Simulation summary

Formula, Symmetry, Case, Functional, Result
Ti3TaIn2, P4/mmm, "Nb substituting for Ta, 1 in 4", PBEsol, energy of substitution -0.1 eV
InAgP2Se6, P-31c, "nanosheet, 1 layer", r2SCAN+D3(BJ), hole effective mass mh* harmonically averaged over directions 0.589 mₑ
Pd7Ag2, P-31m, "(10-11) surface, 10.6 Å film", r2SCAN, surface energy 1.6 J m-2
Ba2AuCu, Amm2, -, SCAN+rVV10, density of states within about 0.2 eV of the Fermi energy 0.700 states/eV per atom; average Fermi velocity 4.303 10⁵ m/s